First-principles data

HSE run on Ti5WIn2 (I4/mmm) finished: energy of formation = -0.15 eV/atom
LDA run on AsSeCl (P63mc) finished: energy of formation = -0.48 eV/atom
OFR2 run on LiLuNiSn (F-43m) finished: energy of formation = -0.59 eV/atom
HSE run on Ru2ZnP (P4/mmm) (remark: doubtful: it includes the strain energy of another functional's geometry) finished: energy of formation = -0.41 eV/atom
r²SCAN run on Sc4BiSb3 (Cmmm) finished: energy of formation = -1.07 eV/atom
GGA-PBEsol run on ZnAlGaSe2STe (P1) finished: energy of formation = -0.65 eV/atom
r²SCAN run on Y3Sc2In2N7 (I4/mmm) finished: energy of formation = -1.39 eV/atom
GGA-PBEsol run on Ta2MoGa (P4/mmm) finished: energy of formation = -0.18 eV/atom